Computed values

Q: What does HSE06 give for copper replacing boron in cubic boron arsenide in No. 216 (μ_tot(q = -1) = 1 μB, μ_tot(q = -2) = 0 μB)?
A: The total mass-weighted distortion ΔQ (-1/-2) is 1.30 amu^½ Å and the ΔR_max between charge states -1 and -2 is 0.06 Å.

Task: estimate the HSE06 result for a pair made of a vacancy on the hafnium sublattice and hydrogen in an interstitial position in baddeleyite-type hafnia (μ_tot(q = -2) = 1 μB, μ_tot(q = -3) = 0 μB) (remark: one charge is never the lowest (negative U); such energies were too low in their lab check).
Answer: classical (Franck-Condon) emission energy for radiative electron capture at charge -2 2.43 eV and vertical photoionization energy for electron emission from charge state -3 5.34 eV

Q: What does rev-vdW-DF2 on r²SCAN+rVV10 geometries give for the reaction Si-O + CH3OH → Si-OCH3 + H-O of one molecule with one Si-O bond in HfSiO4 in the amorphous state (for cleavage of an individual 1.62 Å Si–O bond chosen for a low-lying transition state, target Si bearing 4 O, departing O shared by 1 Si and 2 Hf at 93° and 171° to that bond) (remark: barely checked against measurements; a learned potential made the glass; other bonds change too; probably about 0.2 eV too low, to judge by coupled cluster on molecules; the search is unsure in glasses with a metal; the highest of 2 saddles; the attacked bond doesn't fully break; a higher saddle may lie on the way)?
A: The barrier height ΔE‡ relative to the infinitely separated molecule and glass is 0.88 eV.

Task: estimate the DD-PBE0 on HSE06 geometries result for palladium replacing aluminum in wurtzite aluminum nitride in No. 186 (charge -1, spin 1, about Cs symmetry, nucleus: Al with 4 N at 1.81 to 1.90 Å, 3.16 Å from the atom with the most spin, mean of 2 alike) (remark: the isotropic part lacks core polarization).
Answer: isotropic component of the aluminum-27 hyperfine interaction 2.39 MHz and b(²⁷Al) = (A_∥ − A_iso)/2 0.61 MHz

Task: estimate the r2SCAN result for cleavage fracture on (110) planes in CoAl (cobalt aluminide) in No. 221 (interlayer spacing 1.99 Å at the cut, mixed Co/Al termination on both faces) (remark: alternating moments, which are left out, would lower it).
Answer: traction at a rigid opening displacement of 1.05 Å 26.2 GPa, traction at a rigid opening displacement of 1.4 Å 17.1 GPa, traction at a rigid opening displacement of 1.9 Å 8.79 GPa, traction at a rigid opening displacement of 2.6 Å 2.85 GPa and traction at a rigid opening displacement of 3.6 Å 0.71 GPa

Task: estimate the LAK on r²SCAN geometries result for an In atom (bonded to 6 O at 2.13 to 2.25 Å) in amorphous In-Ga-Zn oxide (In:Ga:Zn = 2:1:2) (defect-free, quenched sample 7) (remark: such values missed their lab check, which had only other elements; a learned potential made the glass).
Answer: C_Q (e²qQ/h) of ¹¹⁵In 144 MHz

Q: What does HSE06 on r²SCAN geometries give for a Ga atom (bonded to 5 O; 2.62 Å from the defect) at an O vacancy with one H 3.6 Å away (charge -1; as H on metal; the missing O was bonded to 1 In and 2 Ga; the metals nearest to the vacant site are In at 1.5 Å, Ga at 1.7 Å, In at 2.5 Å, Ga at 3.0 Å and Ga at 3.3 Å) in amorphous indium gallium oxide with an atomic In:Ga ratio of 1:2 (remark: such values missed their lab check; a learned potential made the glass; metals trap two of the electrons, and in HSE06 such forms are almost never as stable as charge +1; the sign means little, as η is near 1)?
A: The ⁷¹Ga NMR quadrupolar coupling parameter C_Q is 23.2 MHz.

Q: What does RPBE//r²SCAN+rVV10 give for the reaction Cu(acac)2 → Cu(acac)* + acac* (dissociative adsorption) on bare W(110) (1.13 nm² cell) (remark: r2SCAN+rVV10 missed its lab check on barriers; a higher saddle may lie on the way; a lower path may exist; crowded by its periodic images; the saddle covers only a later part of the step)?
A: The activation barrier relative to the adsorbed state is -0.06 eV, the energy of the transition state above the separated reactants is -1.33 eV and the overall reaction barrier, maximum energy rise from any state to a subsequent state is 0.00 eV.

Task: estimate the LDA result for a PtSe2-supported SnSSe layer (Se-Sn-S bottom to top) in AbC AbC registry (atomic planes listed from the bottom, A/B/C for anions, layers strained to share one in-plane unit cell) (remark: not checked against measurements).
Answer: VBM relative to the vacuum level above -5.712 eV and conduction band edge with respect to the vacuum level above the slab -5.497 eV

Q: What does r²SCAN+rVV10 with HSE06 band edges give for Pd on Bi's site in BiSbTe3 in P2/m (an ordered alloy) (remark: an unsure finite-size correction; spin-orbit coupling matters here, and is left out; less sure for a partly filled d or f shell; may be too deep; only probably shallow; this method missed its lab check)?
A: The charge-state transition level (0/-) referenced to the VBM is 0.08 eV and the charge-state transition level (0/-) under the CBM is 0.52 eV.

Q: What does r2SCAN give for a Zn atom (bonded to 5 O; 3.26 Å from the defect) at an O vacancy with one H 2.3 Å away (charge +1; as H on metal; the missing O was bonded to 1 In, 1 Ga and 2 Zn; the metals nearest to the vacant site are Ga at 2.0 Å, Zn at 2.2 Å, Zn at 2.4 Å, In at 3.0 Å and Ga at 3.1 Å) in amorphous InGaZnO4 (remark: not checked against measurements; a learned potential made the glass; without the cell's charged background, about 0.2 eV higher per unit of positive charge; with the core hole its sign may differ)?
A: The initial-state Zn 1s core-level binding energy shift relative to the Zn average in the defect-free film is -0.69 eV and the initial-state zinc 1s core-electron binding energy minus that of the same atom without the defect is -0.24 eV.

Task: estimate the rev-vdW-DF2//r²SCAN+rVV10 result for the reaction O-H* + O-GaEt2* → (O)2GaEt* + C2H6 (later ligand exchange; following O-H* + GaEt3 → O-GaEt2* + C2H6; the grafted Ga is bonded to one O and one OH of the surface) on hydroxylated rutile-SnO2(110) carrying 4.7 terminal OH nm⁻² and 4.7 bridging OH nm⁻² (A = 1.29 nm² per surface cell) (remark: not checked against measurements; other bonds change too; sensitive to the slab's thickness).
Answer: reaction energy with products at infinite separation 0.49 eV, energy of reaction to the adsorbed products (desorption not included) 0.48 eV and desorption energy E_des (gaseous product) 0.01 eV

Task: estimate the r²SCAN + T-matrix result for Co on C's site in 3C-SiC in F-43m (charge +2, 1 unpaired electron, Co relaxed off the site, like an interstitial beside a vacancy) (remark: not checked against measurements; the defect's scattering is probably a little low; a charged defect's resonance can depend on the cell's size; leaves out scattering by the defect's spin or reorientation; rough, as a distortion around the defect is nearly unstable).
Answer: lowest resonance frequency in phonon scattering from the phase shifts, including broad resonances 2.4 THz

Task: estimate the LAK on r²SCAN geometries result for an O atom (bonded to 1 Ga and 2 Zn; to 1 Ga and 3 Zn without the defect; 2.23 Å from the defect) at an O vacancy (charge +2; the missing O was bonded to 2 Ga and 2 Zn; nearest metals Ga at 1.9 Å, Zn at 2.4 Å, Ga at 2.4 Å, Zn at 2.5 Å and Zn at 3.6 Å) in amorphous In-Ga-Zn oxide (In:Ga:Zn = 2:1:3) (remark: such values missed their lab check; a learned potential made the glass; includes a lasting rearrangement of the glass).
Answer: electric quadrupole coupling constant C_Q of the O-17 nucleus 4.85 MHz

Q: What does binary-encounter-Bethe (BEB) theory on G0W0 levels//ωB97X-D3(BJ) give for gaseous MoSF3 (name: trifluorosulfidomolybdenum) (remark: not checked against measurements)?
A: The 70 eV total electron ionisation (EI) cross-section is 11.0 Å², the 100 eV total electron ionisation (EI) cross-section is 11.3 Å², the 200 eV total electron ionisation (EI) cross-section is 9.66 Å², the 500 eV total electron ionisation (EI) cross-section is 6.08 Å² and the 1000 eV total electron ionisation (EI) cross-section is 3.79 Å².

Task: estimate the RPBE//rev-vdW-DF2 result for O atom adsorbed on Rh(211) precovered with 1.7 methylcyclopentadienyl (MeCp) groups per nm² (in-plane cell area 1.78 nm²) (remark: the same calculation in rev-vdW-DF2 missed its lab check on clean surfaces; the layer has a lower arrangement that the search missed).
Answer: energy of formation from H2O(g) and H2(g) 0.43 eV